Computed values

Task: estimate the transition-state theory on ωB97M-V//r2SCAN+rVV10 result for tetrakis(dimethylamido)hafnium adsorbed on a full inhibitor layer of pinacolborane (bound by HBpin + H* → BC6H12O2* + H2; 3.3 per nm²), less one molecule per cell, on a-HfO2 slab with 6.7 surface OH per nm² (1.19 nm² periodic slab model) (remark: not checked against measurements; one patch of a glass that a learned potential made; with estimated vibrations).
Answer: Arrhenius activation energy Ea,des for desorption of the intact molecule, T = 250 °C 0.96 eV, base-10 logarithm of the rate constant for desorption of the intact molecule in s⁻¹ at 150 °C 7.6, base-10 logarithm of the rate constant for desorption of the intact molecule in s⁻¹ at 250 °C 9.8 and base-10 logarithm of the rate constant for desorption of the intact molecule in s⁻¹ at 350 °C 11.3

Task: estimate the r2SCAN+rVV10 result for the reaction [C6H5N]H* + NiCp2 → [C6H5N]Ni(C5H5)* + CpH (NiCp2 = bis(cyclopentadienyl)nickel) at a full inhibitor layer of aniline (bound by aniline → C6H6N* + ½ H2; 4.5 per nm²), less one molecule per cell, on bare TiN(100) (1.78 nm² cell) (remark: a spectator ligand has slipped on or left its metal).
Answer: TS bond length of the reacting H–C pair 1.32 Å, TS bond length of the reacting Ni–N pair 2.05 Å, TS bond length of the reacting N–H pair 1.40 Å, d(Ni–C)_TS, shortest of 5 reacting pairs 2.22 Å and longest reacting Ni–C bond distance in the transition-state structure, of 5 3.19 Å